Computed values

Within r²SCAN, In4SiP [P-3m1] is found to have a cell volume per atom of 24.9 Å³ per atom.